Calculated properties

## orthorhombic LaNi₂Cu₂Al(010) (Cmmm, #65), no spin
r2SCAN meta-GGA results
surface energy per unit area: 1.56 J/m2